Computed values

five-coordinate site of α-AlF₃(011̄2), top Al atom (originally bonded to 5 F) carrying 2 py (py = pyridine), 1.92 nm² supercell by r2SCAN+rVV10 (remark: a state may be metastable) => Bader charge of the Al atom 2.63 e, total Bader charge of the ligands 0.12 e, outward displacement of the Al atom 1.12 Å, length of the Al atom's shortest bond to the surface 1.78 Å, number of the Al atom's remaining bonds to the surface 4